DFT results

Q: What does BLYP give for HfSeH2 (R3m)?
A: The hole mass (harmonic mean over directions) is 0.621 m_e, the shear modulus (Hill average) is 60.56 GPa, the Young's modulus (Hill average) is 150.0 GPa, the elastic constant C11 is 205.6 GPa and the elastic constant C12 is 68.65 GPa.